compound  space group  functional  remark  area-normalized bulk ballistic conductance G<sub>bal</sub>/A along [1-210] at 300 K [×10¹⁵ S/m²]
Ni<sub>2</sub>Al<sub>3</sub>  P-3m1  PBEsol on rescaled r2SCAN geometries  not checked against measurements  0.596